DFT results

Q: What does r2SCAN meta-GGA give for YLaO₂Te (#107) (remark: signs depend on the cell's orientation)?
A: The ionic part of the EO coefficient r33 is 1.53 pm/V, the ionic part of the EO coefficient r51 is -0.58 pm/V and the ionic part of the EO coefficient r13 is -0.26 pm/V.

Task: estimate the HSE06 + spin-orbit coupling result for n-type conduction in GaLa₅Se₈ (#82).
Answer: maximum PF/τ at room temperature 5.8 ×10¹⁰ W/(m K² s), maximum PF/τ at 600 K 20 ×10¹⁰ W/(m K² s) and maximum PF/τ at 900 K 35 ×10¹⁰ W/(m K² s)

Task: estimate the HSE06 hybrid DFT result for La3(BO3)S3 (P-1).
Answer: electronic part of the relative permittivity (ε_el) 4.98, optical refractive index 2.23, birefringence magnitude 0.063, reflectance R (hν < E_g) 0.145 and α_el 26.1 Å³ per formula unit

Q: What does r2SCAN meta-GGA give for AlTi₂N MAX phase (T = 600 K)?
A: The cubic anharmonicity of the forces at classical thermal amplitudes as a percentage of the harmonic term is 18, the percentage contribution of four-phonon processes to the scattering of heat-carrying phonons is 17 and the off-diagonal contribution to lattice thermal conductivity in percent is 1.

Q: What does HSE06 + spin-orbit coupling give for n-type conduction in SnAg₂SeS₂ (#36)?
A: The maximum PF/τ at room temperature is 1.5 ×10¹⁰ W/(m K² s), the maximum PF/τ at 600 K is 4.0 ×10¹⁰ W/(m K² s) and the maximum PF/τ at 900 K is 7.0 ×10¹⁰ W/(m K² s).

Task: estimate the r2SCAN meta-GGA result for PtMgAsO₆ (#163).
Answer: root-mean-square displacement of magnesium along the c axis at 298 K 0.078 Å, Mg RMS displacement ⊥ c at 298 K 0.077 Å, root-mean-square displacement of platinum along the c axis at 298 K 0.059 Å, Pt RMS displacement ⊥ c at 298 K 0.048 Å, root-mean-square displacement of arsenic along the c axis at 298 K 0.062 Å and As RMS displacement ⊥ c at 298 K 0.057 Å

Q: What does r2SCAN+rVV10 give for MnPSe3 (C2/m) (at 600 K)?
A: The upper cut-off frequency enclosing 50% of the integrated spectral thermal conductivity κ(ω) for 100 nm grains is 41 cm⁻¹ and the upper cut-off frequency enclosing 90% of the integrated spectral thermal conductivity κ(ω) for 100 nm grains is 87 cm⁻¹.

Task: estimate the r2SCAN meta-GGA result for La3ScO6 (Cmc21).
Answer: rms displacement of O along the a axis at 298 K 0.097 Å, RMS atomic displacement (O, b axis, 298 K) 0.092 Å and root-mean-square displacement of oxygen along the c axis at 298 K 0.088 Å